DFT results

## Cu3AgSi2Se6 (P1, #1)
DFT (PBEsol) results
polycrystalline longitudinal elastic wave velocity vl: 4.397 km s⁻¹
transverse acoustic velocity vT in polycrystalline form: 2.182 km s⁻¹
θD from the mean sound velocity: 263.8 K

## NaInSiO4 (I-4)
DFT (PBEsol) results
B0: 46 GPa

## Y2Sc2Sn2N (I4/mmm, #139)
PET-OMat-S (machine-learned potential) results
B0: 77 GPa

## K3SbSe3 (R3m, #160)
DFT-LDA results
hole effective mass (harmonic mean over directions): 1.057 mₑ

## Mg2SnSiP4 (I-4)
MACE-MPA-0 (machine-learned potential) results
V/N: 23.2 Å³/atom

## 3R-molybdenum disulfide (R3m, #160), uniaxially strained by +1.5% along [11-20]
HSE06+D3(BJ) results
calculated minimum direct band gap: 2.118 eV

## Ni3Zn2Al (Cmmm, #65)
PET-OMat-S (machine-learned potential) results
Voigt–Reuss–Hill shear modulus: 57.44 GPa
polycrystalline Young's modulus (Hill): 153.1 GPa
Poisson's ratio (Hill): 0.333
polycrystalline longitudinal elastic wave velocity vl: 5.456 km s⁻¹
transverse acoustic velocity vT in polycrystalline form: 2.732 km s⁻¹
θD from the mean sound velocity: 398.5 K

## Pd5AgTe (P4/mmm, #123)
optB88-vdW results
DOS within ~0.2 eV of EF: 0.592 states/eV per atom